{"formula": "cubic Bi1 K3 O3", "sg": "I-43m, #217", "xc": "r2SCAN meta-GGA", "m_e* [m_e]": 2.40}
{"formula": "Na4CaCl6", "sg": "Cmcm", "xc": "r2SCAN meta-GGA", "m_e* [m_e]": 1.30}
{"formula": "trigonal Cr1 F6 Tl1 Zn1", "sg": "P312, #149", "xc": "r2SCAN+U", "m_e* [m_e]": 2.50}
{"formula": "triclinic C18H20N4O6", "sg": "P-1, #2", "xc": "r2SCAN+rVV10", "m_e* [m_e]": 4.60}